First-principles data

CaSr3Pd in Fmm2 | HSE06 hybrid DFT | calculated band gap Eg: 0.00 eV
HfTeHI in R3m, sheet, 3 layers | SCAN | calculated band gap Eg: 0.00 eV
strontium metasilicate (SrSiO3) in Pna21, (010) surface plane, d_slab = 16.9 Å | HSE12s | calculated band gap Eg: 5.58 eV
Ti4AuGa3 in P4/mmm | SCAN+rVV10 | calculated band gap Eg: 0.00 eV
LaPt4Si in Cmmm | PBEsol+SOC | calculated band gap Eg: 0.00 eV
La2AlSi in Amm2, (010) surface, 6.7 Å film | PBEsol+SOC | calculated band gap Eg: 0.00 eV
AuAg4 in I4/m, (110) surface plane, d_slab = 9.1 Å | WC+SOC | calculated band gap Eg: 0.00 eV
Mg3AlSc2Cd2 in Immm | LAK | calculated band gap Eg: 0.00 eV